Simulation summary

scheelite-type strontium chromate(VI), substitutional La on the Sr site (La_Sr), in the growth that favours it most / r²SCAN with HSE06 band edges (remark: further charges may be stable) / formation energy for EF in the middle of the band gap: -0.90 eV
SrZn₂(AsO₄)₂ (No. 14), As vacancy (V_As), site 4e at 0.45 0.7 0.06 / r²SCAN with HSE06 band edges / triple donor level (3+/2+) above Ev: 0.06 eV / triple donor level (3+/2+) below Ec: 5.01 eV / double donor level (2+/1+) above Ev: 1.60 eV / double donor level (2+/1+) below Ec: 3.47 eV / donor level (1+/0) above Ev: 2.28 eV / donor ionization energy (1+/0): 2.79 eV